Calculated properties

Task: estimate the AM05 result for a neutral In monovacancy (site 1 of 7) in In$_{7}$N$_{2}$P$_{2}$Sb$_{3}$ (R3m) (periodic cell with 42 atoms).
Answer: density of states within about 0.4 eV of the Fermi energy 0.193 states/eV per atom